DFT results

[PBEsol on HSE06 geometries] 4H-SiC, calcium-for-silicon substitution, 4H polytype, charge -1, spin 1/2, on the quasi-cubic site of Si, about Cs symmetry, nucleus: C with 4 Si at 1.87 to 1.89 Å, 2.91 Å from the atom with the most spin, mean of 2 alike: isotropic HFCC for ¹³C = 2.78 MHz, anisotropic ¹³C HFC A_aniso (A∥ = A_iso + 2A_aniso) = 1.56 MHz, spin-up minus spin-down electron count in the atom's Voronoi cell = 0.012 electrons